Computed values

| Formula | Symmetry | Case | Functional | Remark | Share of antisites at 1000 K by a learned potential's cluster expansion, scaled to DFT [%] | Ordering energy by a learned potential's cluster expansion, scaled to DFT [meV per atom] |
|---|---|---|---|---|---|---|
| Sc3P2S | Immm | pair: P S | PET-MAD, in a cluster expansion on structures that the potential relaxed and DFT didn't | not scaled to DFT | 66.7 | 5 |
| VTiB2 | Amm2 | pair: Ti V | PET-OMATPES, in a cluster expansion on structures that the potential relaxed and DFT didn't | not scaled to DFT | 50 | 6 |